DFT results

wurtzite AlN, Zr-S pair (ZrAl–SN), q = +1, S = 1/2, approximate Cs symmetry
functional: PBEsol on HSE06 geometries
summed spin population Σρ(Al): 0.21 electrons
summed spin population Σρ(N): 0.21 electrons
summed spin population Σρ(S): 0.07 electrons
summed spin population Σρ(Zr): 0.51 electrons